First-principles data

We ran DFT (PBEsol) on Zr3IrRh2Zn3 in P-62m and found that its bulk modulus is 156 GPa.

When Hg2Zn4S5Se in R3m is calculated with DFT (PBEsol), the bulk modulus is 68 GPa.

We ran PET-OMat-S (machine-learned potential) on EuZn2GaSi in I4mm and found that its bulk modulus is 64 GPa.

When Sc5GaN6 in Pmmm is calculated with DFT (PBEsol), the bulk modulus is 213 GPa.

When LuLi5F8 in I-4m2 is calculated with DFT (PBEsol), the bulk modulus is 78 GPa.

When MoTa2W3 in Amm2 is calculated with DFT (PBEsol), the bulk modulus is 279 GPa.

When MgScNiCu in F-43m is calculated with DFT (PBEsol), the bulk modulus is 99 GPa.

When Ta3NbW2Ag2 in Pmm2 is calculated with PET-OMat-S (machine-learned potential), the bulk modulus is 180 GPa.

When ordered NbW0.5Mo0.5 in Fm-3m is calculated with SevenNet-0 (machine-learned potential), the bulk modulus is 236 GPa.

We ran DFT (PBEsol) on K2TiNbO6 in Fm-3m and found that its bulk modulus is 171 GPa.

When Rb2AsF5 in I4mm is calculated with DFT (PBEsol), the bulk modulus is 18 GPa.

When MgBeCd4Se2Te4 in C2 is calculated with PET-OMAD-S+D3(BJ) (machine-learned potential), the bulk modulus is 50 GPa.

We ran DFT (PBEsol) on MgZnTiSnO6 in R3 and found that its bulk modulus is 154 GPa.

When In2Ga3P2Sb3 in R3m is calculated with PET-OMAD-S (machine-learned potential), the bulk modulus is 52 GPa.

We ran DFT (PBEsol) on NaLaTe2 in P-3m1 and found that its bulk modulus is 27 GPa.

When ThOsH6 in R-3m is calculated with HSE06 hybrid DFT, the bulk modulus is 111 GPa.

When PtPdAg4 in Pmmm is calculated with SevenNet-0 (machine-learned potential), the bulk modulus is 114 GPa.

We ran SevenNet-l3i5 (machine-learned potential) on Nb2MoPt in Fm-3m and found that its bulk modulus is 215 GPa.

When SrMgPO4F in C2/c is calculated with PBEsol0, the bulk modulus is 101 GPa.

When HfTiNb8 in Cmmm is calculated with DFT (PBEsol), the bulk modulus is 164 GPa.

When MgGe2O5 in Cmcm is calculated with PET-OMat-S+D3(BJ) (machine-learned potential), the bulk modulus is 166 GPa.

When gamma-MoC in P-6m2 is calculated with PET-OMAD-S (machine-learned potential), the bulk modulus is 324 GPa.

When SrMgAu2Zn2 in P-3m1 is calculated with PET-OMat-S (machine-learned potential), the bulk modulus is 55 GPa.

When Ag2SiSe3 in Cmc21 is calculated with PET-OMat-S (machine-learned potential), the bulk modulus is 45 GPa.